First-principles data

Task: estimate the DFT (PBEsol) result for a perovskite cell of 8 BaTiO₃ units with 2 of its barium atoms replaced by calcium (stress-free crystal modeled by one SQS with P4mm symmetry, pseudocubic lattice constants a ≤ b ≤ c) (remark: the same calculation in PBEsol on the r2SCAN+rVV10 structure missed its lab check).
Answer: optical permittivity along a 6.24, optical permittivity along b 6.24 and optical permittivity along c 5.54

Q: What does PBEsol on r2SCAN+rVV10 geometries give for perovskite-type SrTiO₃ ((111) film clamped to the lattice of SrRuO3, space group Cc, pseudocubic axes a ≤ b ≤ c) (remark: this method missed its lab check)?
A: The optical permittivity along a is 6.24, the optical permittivity along b is 6.23 and the optical permittivity along c is 6.23.

Task: estimate the DFT (PBEsol) result for (Sc, Mo) co-doped rutile TiO₂ with 2 Sc and 1 Mo on Ti sites in 8 formula units (zero-stress geometry, most favorable configuration found, SG Imm2, directions from the ideal rutile cell, a ≤ b) (remark: the same calculation in PBEsol on the r2SCAN+rVV10 structure missed its lab check).
Answer: optical permittivity along a 5.99, optical permittivity along b 5.99 and optical permittivity along c 6.72

Q: What does DFT (PBEsol) give for rutile TiO2 with 2 Al for Ti and 1 O vacancy in 8 formula units (lowest arrangement found, (110) film at +1% biaxial strain, space group Cm, the ideal rutile cell's axes a ≤ b) (remark: the same calculation in PBEsol on the r2SCAN+rVV10 structure missed its lab check)?
A: The optical permittivity along a is 5.57, the optical permittivity along b is 5.57 and the optical permittivity along c is 6.50.